(001) BaPd₄Ge₄ surface (I4/m), film thickness 4.8 Å / r2SCAN / average nearest-neighbour interatomic distance: 2.570 Å / geometric slab thickness excluding atomic radii: 2.656 Å / shortest interatomic distance: 2.456 Å
(101) CsRh₂As₂ surface (I4/mmm), film thickness 11.5 Å / r2SCAN / average nearest-neighbour interatomic distance: 2.640 Å / geometric slab thickness excluding atomic radii: 10.62 Å / shortest interatomic distance: 2.344 Å
(100) Ti₆RhCu surface (I4/mmm), film thickness 10.6 Å / r2SCAN / average nearest-neighbour interatomic distance: 2.627 Å / geometric slab thickness excluding atomic radii: 8.610 Å / shortest interatomic distance: 2.511 Å
Ti5RuFe4 (P4/mmm), (110) surface, 4.2 Å film / PBEsol / average nearest-neighbour interatomic distance: 2.365 Å / geometric slab thickness excluding atomic radii: 2.083 Å / shortest interatomic distance: 2.340 Å